* aqueous-phase reaction between HCl and SiF(OH)2(OSiH3) forming SiH3(OH) and SiFCl(OH)2, undissociated molecules at 1 mol/L in pure water, no explicit solvent: PBE0-D3(BJ)/SMD//B3LYP-D4 (remark: checked against only a few measurements) Gibbs free energy of reaction at 25 °C 15.8 kJ mol⁻¹
* the aqueous reaction HF + H4F2O3Si3 (SMILES F[Si]1(F)O[SiH2]O[SiH2]O1) → SiF3(OSiH2OSiH2OH), undissociated molecules at 1 mol/L in pure water, no explicit solvent: DLPNO-CCSD(T)/CBS//B3LYP-D4 plus ωB97M-V/SMD solvation (remark: checked against only a few measurements; the continuum hydrates HF too weakly) Gibbs free energy of reaction at 25 °C -9.5 kJ mol⁻¹
* the aqueous reaction HF + Zr(OH)3(OZrF(OH)2) → ZrF2(OH)2 + Zr(OH)4, undissociated molecules at 1 mol/L in pure water, no explicit solvent: DLPNO-CCSD(T)/CBS//B3LYP-D4 plus ωB97M-V/SMD solvation (remark: checked against only a few measurements; the continuum hydrates HF too weakly) Gibbs free energy of reaction at 25 °C -36.4 kJ mol⁻¹
* aqueous-phase reaction between H2O and GeH(GeH3)3 forming GeH4 and GeH(OH)(GeH3)2, undissociated molecules at 1 mol/L in pure water, no explicit solvent: ωB97M-V/SMD//B3LYP-D4 (remark: checked against only a few measurements) Gibbs free energy of reaction at 25 °C 14.8 kJ mol⁻¹, electronic energy of reaction 35.4 kJ mol⁻¹
* the aqueous reaction H3PO4 + Ti(OH)3(OTiF(OH)2) → TiF(OH)2(OP(O)(OH)2) + Ti(OH)4, undissociated molecules at 1 mol/L in pure water, no explicit solvent: LC-ωPBE-D3(BJ)/SMD//B3LYP-D4 (remark: checked against only a few measurements) Gibbs free energy of reaction at 25 °C -0.2 kJ mol⁻¹
* aqueous reaction H2O2 + H14Si9 (SMILES [SiH2]1[SiH]2[SiH2][SiH]3[SiH2][SiH]1[SiH2][SiH]3[SiH2]2) → H2O + H14OSi9 (SMILES O[Si]12[SiH2][SiH]3[SiH2][SiH]([SiH2][SiH]1[SiH2]3)[SiH2]2), undissociated molecules at 1 mol/L in pure water, no explicit solvent: ωB97M-V/SMD//B3LYP-D4 (remark: checked against only a few measurements) Gibbs free energy of reaction at 25 °C -394.5 kJ mol⁻¹, electronic energy of reaction -411.3 kJ mol⁻¹
* aqueous reaction Si(OH)(NH2)2(N(SiH3)2) + H3PO4 → Si(OH)(NH2)2(OP(O)(OH)2) + SiH3(NHSiH3), undissociated molecules at 1 mol/L in pure water, no explicit solvent: LC-ωPBE-D3(BJ)/SMD//B3LYP-D4 (remark: checked against only a few measurements) Gibbs free energy of reaction at 25 °C -63.4 kJ mol⁻¹
* reaction HF + Si(OH)3(OSiF(OH)2) → SiF2(OH)2 + Si(OH)4 in aqueous solution, undissociated molecules at 1 mol/L in pure water, no explicit solvent: ωB97M-V/SMD//B3LYP-D4 (remark: checked against only a few measurements; the continuum hydrates HF too weakly) Gibbs free energy of reaction at 25 °C -26.9 kJ mol⁻¹, electronic energy of reaction -18.4 kJ mol⁻¹
* reaction Si(OH)3(NH2) + H2SO4 → NH3 + Si(OH)3(OS(O)2(OH)) in water, undissociated molecules at 1 mol/L in pure water, no explicit solvent: ωB97M-V/SMD//B3LYP-D4 (remark: checked against only a few measurements) Gibbs free energy of reaction at 25 °C -30.0 kJ mol⁻¹, electronic energy of reaction -39.6 kJ mol⁻¹
* aqueous-phase reaction between HCl and Ge(OH)3(OSiH3) forming SiH3(OH) and GeCl(OH)3, undissociated molecules at 1 mol/L in pure water, no explicit solvent: r2SCAN-D4/SMD//B3LYP-D4 (remark: checked against only a few measurements) Gibbs free energy of reaction at 25 °C -28.1 kJ mol⁻¹
* aqueous-phase reaction between Si(OH)(NH2)(SiH3)2 and H2O2 forming Si(OH)(NH2)(SiH3)(OSiH3) and H2O, undissociated molecules at 1 mol/L in pure water, no explicit solvent: PBE0-D3(BJ)/SMD//B3LYP-D4 (remark: checked against only a few measurements) Gibbs free energy of reaction at 25 °C -513.1 kJ mol⁻¹
* the aqueous reaction Si(OH)2(NH2)2 + H3PO4 → NH3 + Si(OH)2(NH2)(OP(O)(OH)2), undissociated molecules at 1 mol/L in pure water, no explicit solvent: PBE0-D3(BJ)/SMD//B3LYP-D4 (remark: checked against only a few measurements) Gibbs free energy of reaction at 25 °C -55.2 kJ mol⁻¹
* the aqueous reaction HF + SiCl2(OH)2 → HCl + SiFCl(OH)2, undissociated molecules at 1 mol/L in pure water, no explicit solvent: ωB97M-V/SMD//B3LYP-D4 (remark: checked against only a few measurements; the continuum hydrates HF too weakly) Gibbs free energy of reaction at 25 °C -44.6 kJ mol⁻¹, electronic energy of reaction -39.8 kJ mol⁻¹
* reaction H3PO4 + Si(OH)3(NHSiH3) → SiH3(NH2) + Si(OH)3(OP(O)(OH)2) in water, undissociated molecules at 1 mol/L in pure water, no explicit solvent: ωB97M-V/C-PCM//B3LYP-D4 (remark: checked against only a few measurements) Gibbs free energy of reaction at 25 °C -35.9 kJ mol⁻¹
* the aqueous reaction CH3C(O)OOH + GeH(GeH3)2(SiH3) → CH3COOH + Ge(OH)(GeH3)2(SiH3), undissociated molecules at 1 mol/L in pure water, no explicit solvent: PBE0-D3(BJ)/SMD//B3LYP-D4 (remark: checked against only a few measurements) Gibbs free energy of reaction at 25 °C -342.3 kJ mol⁻¹
* aqueous-phase reaction between HCl and SiF(NH2)2(NHSiH3) forming SiH3(NH2) and SiFCl(NH2)2, undissociated molecules at 1 mol/L in pure water, no explicit solvent: ωB97M-V/SMD//B3LYP-D4 (remark: checked against only a few measurements) Gibbs free energy of reaction at 25 °C -33.0 kJ mol⁻¹, electronic energy of reaction -31.4 kJ mol⁻¹